First-principles data

When Cs2PtSb2 [Cmcm, #63] is calculated with r2SCAN+rVV10, the n-type DOS effective mass is 1.6 m₀, the effective DOS N_c (T = 300 K) is 4.9e+19 cm⁻³, the energy offset of the second conduction band from the first is 0.11 eV, the m_h* is 1.4 m₀, the m_h* (DOS) is 6.2 m₀ and the N_V (300 K) is 3.9e+20 cm⁻³.

When Ir4Rh5Ta4 [I4/m, #87] is calculated with r2SCAN meta-GGA, the CIE 1976 lightness is 81, the CIE a* is 0.00, the CIELAB b* (+ yellow, − blue) is -1 and the chroma C* is 1.

When CuKPdS5 [P21/m, #11] is calculated with r2SCAN meta-GGA, the hole mass 2° off the ab-plane normal is 0.90 m₀, the effective mass of holes at 2° to the a-axis is 1.2 m₀ and the m_h* along b is 3.6 m₀.

We ran r2SCAN meta-GGA on AlBaO8V2 [P-3m1, #164] and found that its Al quadrupolar coupling magnitude is 1.01 MHz, its highest NQR transition frequency for Al is 0.304 MHz, its V_zz at the V nucleus is 0.60 ×10²¹ V/m², its electric field gradient asymmetry η at the vanadium nucleus is 0.00, its V quadrupolar coupling magnitude is 0.750 MHz and its highest NQR transition frequency for V is 0.161 MHz.